Computed values

Within r²SCAN, W6Mo in Fmmm is found to have a N(E) within ~0.4 eV of E_F of 0.470 states/eV per atom.

Within HSE06, BiAg4Ba2As3 in P-4m2, tetragonal (remark: doubtful) is found to have a N(E) within ~0.4 eV of E_F of 0.230 states/eV per atom.

InTi2 in Cmcm, orthorhombic was studied in HISS, where its N(E) within ~0.4 eV of E_F equals 0.528 states/eV per atom.

Within BEEF-vdW, the Sc_Au^0 defect in AgAuPdSc in I-4m2, tetragonal (simulation box of 32 atoms) is found to have a N(E) within ~0.4 eV of E_F of 0.491 states/eV per atom.

Within r²SCAN, the Pd_Ni defect in NiPtNb2 in P4/mmm, tetragonal (1/8 substitution) is found to have a N(E) within ~0.4 eV of E_F of 0.691 states/eV per atom.

A neutral V-on-Fe antisite in VFe4Au in F-43m (24-atom cell) was studied in r²SCAN (remark: doubtful), where its N(E) within ~0.4 eV of E_F equals 0.624 states/eV per atom, its degree of spin polarisation around E_F equals -34.67 %, its total spin moment m_s of the cell equals 25.58 μB and its max. atomic spin moment m_s equals 2.700 μB.

Within HSE06, GaNi2Si in P4/mmm, tetragonal is found to have a N(E) within ~0.4 eV of E_F of 0.180 states/eV per atom.

Cu5PdY6 in Cmmm, orthorhombic was studied in PBEsol, where its N(E) within ~0.4 eV of E_F equals 0.700 states/eV per atom, its Hill-averaged shear modulus G_H equals 35.27 GPa, its E_Hill equals 92.43 GPa, its VRH Poisson's ratio equals 0.310, its longitudinal wave velocity of the polycrystalline aggregate equals 4.423 km/s and its aggregate shear-wave velocity V_S equals 2.320 km/s.

V3Zr3C in Fd-3m, cubic was studied in optB86b-vdW, where its N(E) within ~0.4 eV of E_F equals 1.277 states/eV per atom.

Within SOGGA, the Y_La defect in InRh2La2 in P4/mbm, tetragonal (1/12 substitution) is found to have a N(E) within ~0.4 eV of E_F of 0.671 states/eV per atom.

The Yb_Cu^0 defect in Al8Cu4Yb in Immm, orthorhombic (simulation box of 26 atoms) was studied in HSEsol, where its N(E) within ~0.4 eV of E_F equals 0.264 states/eV per atom.

Within PBEsol+SOC, Sb substituting for Se in NpOSe in P4/nmm (1 in 8) (remark: doubtful) is found to have a N(E) within ~0.4 eV of E_F of 1.520 states/eV per atom.

Within PBEsol, the V_Bi^0 defect (site 1 of 2) in Bi5Ca8S in I-4, tetragonal (simulation box of 28 atoms) (remark: doubtful: the average over energy may be far from the value at the Fermi level itself, and can even change the other way) is found to have a N(E) within ~0.4 eV of E_F of 0.121 states/eV per atom.

Within LDA, the O_i^0 defect in PdTa2Ti5 in Fmm2, orthorhombic (simulation box of 32 atoms) is found to have a N(E) within ~0.4 eV of E_F of 1.288 states/eV per atom.

The Ba_Sr defect (9-fold site) in InIr2Sr2Si in P4mm, tetragonal (1/8 substitution) was studied in HSE06, where its N(E) within ~0.4 eV of E_F equals 0.381 states/eV per atom.

The Sn_V defect in V2RuBaO8 in P-3m1, trigonal (1/6 substitution) was studied in PBEsol, where its N(E) within ~0.4 eV of E_F equals 0.265 states/eV per atom, its degree of spin polarisation around E_F equals -69.20 %, its total spin moment m_s of the cell equals 7 μB and its max. atomic spin moment m_s equals 1.239 μB.

The V_Zn^0 defect in AlZn in P4/nmm, tetragonal (simulation box of 32 atoms) was studied in optB88-vdW (remark: doubtful), where its N(E) within ~0.4 eV of E_F equals 0.356 states/eV per atom.

MoTiC in R3m, rhombohedral was studied in TPSS, where its N(E) within ~0.4 eV of E_F equals 0.737 states/eV per atom.

Within LDA, the Ag_Au defect (next to 1 Au, 4 Bi, 4 Cu and 1 Sn) in BiSnCu2Au2 in I4mm, tetragonal (1/10 substitution) is found to have a N(E) within ~0.4 eV of E_F of 0.350 states/eV per atom.

Within PBEsol, Se substituting for Ir in IrO2 in Pa-3 (12.5% Se) is found to have a N(E) within ~0.4 eV of E_F of 0.563 states/eV per atom.

Ge substituting for Sb in TiCu2Sb in P4/mmm (1 in 8) was studied in r2SCAN+D3(BJ), where its N(E) within ~0.4 eV of E_F equals 0.443 states/eV per atom.

GaRhO4 in I41md, tetragonal was studied in LDA, where its N(E) within ~0.4 eV of E_F equals 0.522 states/eV per atom.

Ir6TaZr in P4/mmm, tetragonal was studied in LDA, where its N(E) within ~0.4 eV of E_F equals 0.542 states/eV per atom.

Within LDA, the V_Sc^0 defect (site 2 of 2) in Sc8GeAs5 in I-4, tetragonal (simulation box of 28 atoms) is found to have a N(E) within ~0.4 eV of E_F of 0.769 states/eV per atom.